hybrid DFT (HSE06) gives the O_{N}–Li_{Ga} center in wurtzite gallium nitride (P6_3mc) (total magnetic moment 1 μB for q = 0 and 0 μB for q = -1) (remark: from an extrapolated curve; such values missed their lab check) an E(q = 0, R_eq of q = -1) − E(q = 0, R_eq of q = 0) of 0.61 eV and a Huang–Rhys factor for lattice relaxation after the charge-state change -1 → 0, evaluated in charge state 0 of 15.
HISS predicts that the C_{i}–Zn_{Si} center in diamond cubic silicon (Fd-3m) (total magnetic moment 0 μB for q = 0 and 1 μB for q = -1, metastable configuration at q = 0) (remark: the same atoms are lower as another defect; such values missed their lab check) has an E(q = 0, R_eq of q = -1) − E(q = 0, R_eq of q = 0) of 0.08 eV, a Huang–Rhys factor for lattice relaxation after the charge-state change -1 → 0, evaluated in charge state 0 of 2.4, an effective phonon energy at charge 0, 0/-1 configuration coordinate of 32 meV, an E(q = -1, R_eq of q = 0) − E(q = -1, R_eq of q = -1) of 0.08 eV, a Huang–Rhys factor for lattice relaxation after the charge-state change 0 → -1, evaluated in charge state -1 of 2.5 and an effective phonon energy at charge -1, 0/-1 configuration coordinate of 31 meV.
DFT (r2SCAN) gives the Vac_{Si}–P_{Si} center in alpha-quartz silica (P3_221) (total magnetic moment 0 μB for q = -1 and 1 μB for q = -2) (remark: a lower electronic state was found; one charge is never the lowest (negative U); from an extrapolated curve; such values missed their lab check) an E(q = -2, R_eq of q = -1) − E(q = -2, R_eq of q = -2) of 3.94 eV.
DFT (r2SCAN) predicts that Pd_{Ge} in alpha-germanium (total magnetic moment 0 μB for q = 0 and 1 μB for q = -1) (remark: the spin is unsure; such values missed their lab check) has an E(q = 0, R_eq of q = -1) − E(q = 0, R_eq of q = 0) of 0.05 eV, a Huang–Rhys factor for lattice relaxation after the charge-state change -1 → 0, evaluated in charge state 0 of 5.2, an effective phonon energy at charge 0, 0/-1 configuration coordinate of 9 meV, an E(q = -1, R_eq of q = 0) − E(q = -1, R_eq of q = -1) of 0.04 eV, a Huang–Rhys factor for lattice relaxation after the charge-state change 0 → -1, evaluated in charge state -1 of 4.8 and an effective phonon energy at charge -1, 0/-1 configuration coordinate of 8 meV.
DD-r²SCAN predicts that N_{O} in ferroelectric orthorhombic hafnium oxide (3-coordinate O site, mean O–Hf bond length 2.10 Å, spin-only moments 0 μB (charge +3) and 1 μB (charge +2)) (remark: it has rearranged away from the named sites; a lower electronic state was found; such values missed their lab check) has an E(q = +3, R_eq of q = +2) − E(q = +3, R_eq of q = +3) of 2.37 eV and an E(q = +2, R_eq of q = +3) − E(q = +2, R_eq of q = +2) of 4.13 eV.
hybrid DFT (HSE06) predicts that Os_{Al} in w-aluminum nitride (total magnetic moment 2 μB for q = -1 and 3 μB for q = -2) (remark: a lower electronic state was found; such values missed their lab check) has an E(q = -1, R_eq of q = -2) − E(q = -1, R_eq of q = -1) of 1.01 eV and an E(q = -2, R_eq of q = -1) − E(q = -2, R_eq of q = -2) of 1.35 eV.
hybrid DFT (HSE06) predicts that a pair made of a vanadium atom occupying a Si lattice site and a Ga atom occupying a Si lattice site in 4H-silicon carbide (hk configuration on Si sites, total magnetic moment 1 μ_B for q = -1 and 2 μ_B for q = -2) (remark: the pair isn't bound at some charges; such values missed their lab check) has an E(q = -1, R_eq of q = -2) − E(q = -1, R_eq of q = -1) of 0.39 eV, a Huang–Rhys factor for lattice relaxation after the charge-state change -2 → -1, evaluated in charge state -1 of 4.7, an effective phonon energy at charge -1, -1/-2 configuration coordinate of 77 meV, an E(q = -2, R_eq of q = -1) − E(q = -2, R_eq of q = -2) of 0.39 eV, a Huang–Rhys factor for lattice relaxation after the charge-state change -1 → -2, evaluated in charge state -2 of 4.7 and an effective phonon energy at charge -2, -1/-2 configuration coordinate of 75 meV.
HISS predicts that interstitial Ta in beta-Si3N4 (P63/m) (net spin 2 μB at charge +3 and 3 μB at charge +2) (remark: such values missed their lab check) has an E(q = +3, R_eq of q = +2) − E(q = +3, R_eq of q = +3) of 0.50 eV, a Huang–Rhys factor for lattice relaxation after the charge-state change +2 → +3, evaluated in charge state +3 of 5.2, an effective phonon energy at charge +3, +3/+2 configuration coordinate of 81 meV, an E(q = +2, R_eq of q = +3) − E(q = +2, R_eq of q = +2) of 0.50 eV, a Huang–Rhys factor for lattice relaxation after the charge-state change +3 → +2, evaluated in charge state +2 of 5.2 and an effective phonon energy at charge +2, +3/+2 configuration coordinate of 80 meV.